DFT results

compound  case  theory  remark  result
hydroxylated monoclinic HfO2(-111) surface (2.3 terminal OH/nm², 2.3 bridging OH/nm²)  surface O atom (bonded to 3 Hf, and to Al of the adsorbate; 1.1 Å below the adsorbate-free surface's top heavy atom) beside intact adsorbed AlMeCl2, coverage 0.76 per nm²  r2SCAN ΔSCF on r2SCAN+rVV10 geometries  its lab check passed, but had no case like this; a bond of the surface opens  EB(O 1s) (adsorbate-free surface E_vac = 0, calibrated to one experimental line) 535.42 eV; O 1s chemical shift referenced to the substrate's own O 1s line 0.21 eV; initial-state contribution to the O 1s core-level shift relative to the substrate peak -0.02 eV; O 1s core-level shift from the substrate line (final-state part only) 0.23 eV
Al2O3 (amorphous, 7.2 surface F per nm²)  O atom (bonded to H and O; donating an H bond to F) of intact adsorbed H2O2, coverage 0.90 per nm²  r2SCAN ΔSCF on r2SCAN+rVV10 geometries  its lab check passed, but had no case like this; one small patch, and a learned potential made the glass; the surface is metastable, as it has a lower form; a bond of the surface opens; less sure, as electrons probably drifted into a level that the hole pulls down  EB(O 1s) (adsorbate-free surface E_vac = 0, calibrated to one experimental line) 541.16 eV; O 1s chemical shift referenced to the substrate's own O 1s line 3.44 eV; O 1s core-level shift from the substrate line (final-state part only) 1.25 eV
α-cristobalite SiO2(101) surface with 4.9 single silanol groups per nm²  surface O atom (bonded to H and Si, and to V of the adsorbate; donating an H bond to O; 0.1 Å below the adsorbate-free surface's top heavy atom) beside the adsorbed product of the step O-H* + VCl4 → O-VCl3* + HCl, coverage 0.61 per nm²  HSE06 ΔSCF on r2SCAN+rVV10 geometries  its lab check passed, but had no case like this; the product may have lower forms  EB(O 1s) (adsorbate-free surface E_vac = 0, calibrated to one experimental line) 539.04 eV; O 1s chemical shift referenced to the substrate's own O 1s line 1.08 eV
TiO2(101) (anatase, clean surface)  surface O atom (bonded to 2 Ti, and to In of the adsorbate; level with the adsorbate-free surface's top heavy atom) beside intact adsorbed InMe3, coverage 0.86 per nm²  PBEsol ΔSCF on r2SCAN+rVV10 geometries  its lab check passed, but had no case like this  EB(O 1s) (adsorbate-free surface E_vac = 0, calibrated to one experimental line) 535.74 eV; O 1s chemical shift referenced to the substrate's own O 1s line 0.07 eV